trigonal Fe-Pt-Ni compound FePtNi (space group #156), biaxial ε∥ = -0.5%, (0001) plane by WC => magnetization M 1.24 μ_B/atom
CuNi3 (space group Pm-3m) by revPBE => magnetization M 0.39 μ_B/atom
tetragonal strontium iron niobate (Sr2FeNbO6) (space group #123) by HSE06 => magnetization M 0.50 μ_B/atom
rhombohedral lithium vanadium zinc oxide LiV2ZnO6 (space group #146) by r2SCAN => magnetization M 0.10 μ_B/atom
tetragonal ordered FeSe0.5Te0.5 (space group #129) by revPBE => magnetization M 1.01 μ_B/atom
monoclinic cadmium manganese zinc telluride Cd2MnZnTe4 (space group #8), uniaxially strained by +2% along [100] by PBEsol => magnetization M 0.62 μ_B/atom
BiFeSbTe4, freestanding sheet by MS2 => magnetization M 0.52 μ_B/atom
tetragonal Fe-Pt-Co compound Fe2PtCo (space group #139), in the unit cell of Fe2PtPd by PBEsol => magnetization M 1.89 μ_B/atom
cubic BiCrSrPbSe6 (space group #216) by r2SCAN => magnetization M 0.30 μ_B/atom
Fe3CoNi3 (space group Cm) by PBEsol => magnetization M 1.57 μ_B/atom
monoclinic mercury chromium oxide HgCr4O7 (space group #15) by PBE+U => magnetization M 1.00 μ_B/atom
cubic potassium silver chromium fluoride K2AgCrF6 (space group #225) by PBE => magnetization M 0.30 μ_B/atom
hexagonal manganese iron germanide MnFeGe (space group #194), biaxial ε∥ = +0.5%, (0001) plane by LAK => magnetization M 1.85 μ_B/atom
orthorhombic Mn-Ni-Zn compound MnNi2Zn (space group #47) by PBE => magnetization M 1.08 μ_B/atom
Heusler Fe2VSi, in the unit cell of MnFe2Si by SCAN => magnetization M 0.22 μ_B/atom
orthorhombic Eu-Fe-Ni-Tl compound Eu6FeNiTl (space group #71) by PBE+U => magnetization M 4.75 μ_B/atom
monoclinic Ba2H6CoO6 (space group #14), biaxial ε∥ = +3.6%, (010) plane by r2SCAN => magnetization M 0.20 μ_B/atom
monoclinic Mn3Li3SbO8 (space group #12), biaxial ε∥ = +1.2%, (001) plane by PBE+U => magnetization M 0.20 μ_B/atom
monoclinic lithium vanadium chromium oxide Li2VCrO4 (space group #12) by PBE => magnetization M 0.00 μ_B/atom
VHfS3Se, freestanding sheet by PBEsol => magnetization M 0.17 μ_B/atom
tetragonal Mn-Ag-Cu compound Mn3Ag2Cu5 (space group #123), biaxial ε∥ = -0.8%, (001) plane by LDA => magnetization M 1.05 μ_B/atom
CrCoS2Br2, freestanding sheet by optB86b-vdW => magnetization M 0.50 μ_B/atom
MnS (space group P63/mmc), at 10 GPa by HSE06 => magnetization M 0.00 μ_B/atom
rhombohedral BiFeO3 (space group R3c) by LDA+U (remark: not the ground state) => magnetization M 1.00 μ_B/atom; vs measured: BiFeO3 (perovskite): saturation moment per atom = 0.01 μB (in a saturating field, 5 K, weak ferromagnetism of canted antiferromagnet, epitaxial film, SQUID magnetometry)
hexagonal Mn3Ga (space group P63/mmc) by r2SCAN (remark: not the ground state) => magnetization M 2.15 μ_B/atom; vs measured: saturation moment per atom = 0.015 μB (Ni3Sn type (D0_19), 0 K, from saturation magnetization)
cubic Co-Fe compound CoFe (space group #221), uniaxial [111] strain of +2%, laterally clamped by LDA => magnetization M 2.16 μ_B/atom; vs measured: unstrained CoFe (Pm-3m): saturation moment per atom = 2.4 μB (nearly complete atomic order)
rhombohedral Rh-Co compound RhCo (space group #166), uniaxially strained by +2% along [11-20] by PBEsol => magnetization M 1.17 μ_B/atom
orthorhombic Fe-Ni compound Fe4Ni (space group #69), biaxial ε∥ = -1.5%, (001) plane by LDA => magnetization M 1.66 μ_B/atom; vs measured: unstrained Fe0.8Ni0.2 (alloy): saturation moment per atom = 2.22 μB
trigonal manganese niobium chloride MnNbCl6 (space group #162) by LDA => magnetization M 0.50 μ_B/atom
cubic Co-Ni-Fe compound Co3NiFe4 (space group #229) by PBE => magnetization M 2.12 μ_B/atom
monoclinic molybdenum iron nitride Mo3FeN4 (space group #10), uniaxially strained by +1.5% along [010] by PBE => magnetization M 0.32 μ_B/atom
orthorhombic Ca-Ta-Co-Ni compound CaTaCo5Ni5 (space group #35) by LDA => magnetization M 0.64 μ_B/atom